First-principles data

With rev-vdW-DF2, we obtain for an ordered monolayer of the thiol C11H24S (R-SH → RS* + H*, R = undecyl, H* on a surface anion) on bare (0001)-oriented α-Al$_2$O$_3$ substrate (surface density 5.11 molecules per nm², 1 in each cell) a number of gauche dihedrals in the tail chains of 0 per cell, an avg. no. of bonds to substrate of 1 per molecule and an adsorbate–surface S–Al bond length of 2.22 Å. Calculations on an ordered monolayer of the amine C12H27N (R-NH2 → RNH2*, R = dodecyl) on bare Co(0001) substrate (surface density 3.81 molecules per nm², 1 in each cell) with rev-vdW-DF2 yield a number of gauche dihedrals in the tail chains of 0 per cell, an avg. no. of bonds to substrate of 1 per molecule and an adsorbate–surface N–Co bond length of 2.12 Å. With rev-vdW-DF2, we obtain for an ordered monolayer of the alkyne C20H38 (R-C≡CH → RCC* + ½ H2, R = octadecyl) on bare Mo(110) (4.77 molecules per nm², 1 per cell) a number of gauche dihedrals in the tail chains of 0 per cell, an avg. no. of bonds to substrate of 6 per molecule and an average C–Mo bond length (molecule–surface) of 2.22 Å. With rev-vdW-DF2, we obtain for an ordered monolayer of the alkene C14H28 (Si-H* + R-CH=CH2 → Si-CH2CH2R*, R = dodecyl) on H-terminated Si(111) (one H per surface Si atom) (surface density 3.91 molecules per nm², 2 in each cell) a number of gauche dihedrals in the tail chains of 0 per cell, an avg. no. of bonds to substrate of 1 per molecule and an average C–Si bond length (molecule–surface) of 1.92 Å. With rev-vdW-DF2, we obtain for an ordered monolayer of the alkyne C20H38 (R-C≡CH → RCC* + ½ H2, R = octadecyl) on bare W(110) substrate (surface density 3.54 molecules per nm², 1 in each cell) a number of gauche dihedrals in the tail chains of 0 per cell, an avg. no. of bonds to substrate of 6 per molecule and an average C–W bond length (molecule–surface) of 2.22 Å. With rev-vdW-DF2, we obtain for an ordered monolayer of the phosphonic acid C12H27O3P (R-PO(OH)2 → RPO3* + H2, R = dodecyl) on bare Ru(0001) (3.97 molecules per nm², 1 per cell) a number of gauche dihedrals in the tail chains of 0 per cell, an avg. no. of bonds to substrate of 3 per molecule and an average O–Ru bond length (molecule–surface) of 2.05 Å. With rev-vdW-DF2, we obtain for an ordered monolayer of the phosphonic acid C8H19O3P (R-PO(OH)2 → RPO3H* + ½ H2, R = octyl) on bare Cu(100) substrate (surface density 3.94 molecules per nm², 1 in each cell) a number of gauche dihedrals in the tail chains of 0 per cell, an avg. no. of bonds to substrate of 3 per molecule and an average O–Cu bond length (molecule–surface) of 2.12 Å. Calculations on an ordered monolayer of the carboxylic acid C19H38O2 (R-COOH → RCOO* + ½ H2, R = octadecyl) on bare Au(111) substrate (surface density 4.58 molecules per nm², 1 in each cell) with rev-vdW-DF2 (remark: without the herringbone reconstruction) yield a number of gauche dihedrals in the tail chains of 0 per cell, an avg. no. of bonds to substrate of 2 per molecule and an average O–Au bond length (molecule–surface) of 2.23 Å. Calculations on an ordered monolayer of the aminosilane C14H16F17NSi (O-H* + R-SiMe2(NMe2) → O-SiMe2R* + HNMe2, R = 1H,1H,2H,2H-perfluorodecyl) on α-quartz SiO$_2$(0001) surface with a geminal silanol density of 9.7 nm⁻² (surface density 3.25 molecules per nm², 2 in each cell) with rev-vdW-DF2 yield a number of gauche dihedrals in the tail chains of 0 per cell, an avg. no. of bonds to substrate of 1 per molecule and an average Si–O bond length (molecule–surface) of 1.69 Å. With rev-vdW-DF2, we obtain for an ordered monolayer of the amine C8H19N (R-NH2 → RNH2*, R = octyl) on clean monoclinic HfO$_2$($\bar{1}$11) (surface density 2.29 molecules per nm², 1 in each cell) a number of gauche dihedrals in the tail chains of 0 per cell, an avg. no. of bonds to substrate of 1 per molecule and an adsorbate–surface N–Hf bond length of 2.36 Å. With rev-vdW-DF2, we obtain for an ordered monolayer of the silanetriol C18H40O3Si (O-H* + R-Si(OH)3 → O-Si(OH)2R* + H2O, R = octadecyl) on 4H-SiC(0001), with one OH on each top Si atom (surface density 3.49 molecules per nm², 2 in each cell) (remark: on the hexagonally stacked one of this polytype's two terraces; the silanes aren't cross-linked; a proton has passed between the heads, so the equation gives their average form) a number of gauche dihedrals in the tail chains of 1 per cell, an avg. no. of bonds to substrate of 1 per molecule and an average Si–O bond length (molecule–surface) of 1.65 Å. With rev-vdW-DF2, we obtain for an ordered monolayer of the thiol C12H26S (R-SH → RS* + H*, R = dodecyl, H* on a surface anion) on bare (10$\bar{1}$0) surface of GaN (surface density 2.43 molecules per nm², 2 in each cell) a number of gauche dihedrals in the tail chains of 0 per cell, an avg. no. of bonds to substrate of 1 per molecule and an average S–Ga bond length (molecule–surface) of 2.29 Å.